Simulation summary

- RuSi (Pm-3m, #221), one Br atom captured by the Ru monovacancy: RPBE on rescaled r²SCAN geometries (remark: not checked against measurements; the small cell strains the interstitial, raising its energy) base-10 logarithm of the number of vacancies per host atom needed to bind half of the bromine atoms at 100 °C -65.6, base-10 logarithm of the number of vacancies per host atom needed to bind half of the bromine atoms at 400 °C -36.4, base-10 logarithm of the number of vacancies per host atom needed to bind half of the bromine atoms at 800 °C -22.9
- TiSi (Pnma, #62), one Br atom captured by the Ti monovacancy: r2SCAN (remark: not checked against measurements; the lowest interstitial has a host atom off its site, which may take a high barrier to reach; in the undisturbed crystal it would dissolve less, bind to vacancies more strongly and perhaps move faster; the small cell strains the interstitial, raising its energy) base-10 logarithm of the number of vacancies per host atom needed to bind half of the bromine atoms at 100 °C -63.4, base-10 logarithm of the number of vacancies per host atom needed to bind half of the bromine atoms at 400 °C -35.2, base-10 logarithm of the number of vacancies per host atom needed to bind half of the bromine atoms at 800 °C -22.1
- WC (P-6m2, #187), one Br atom captured by the C monovacancy: PBEsol on rescaled r²SCAN geometries (remark: not checked against measurements; the small cell strains the interstitial, raising its energy) base-10 logarithm of the number of vacancies per host atom needed to bind half of the bromine atoms at 100 °C -100.5, base-10 logarithm of the number of vacancies per host atom needed to bind half of the bromine atoms at 400 °C -55.5, base-10 logarithm of the number of vacancies per host atom needed to bind half of the bromine atoms at 800 °C -34.5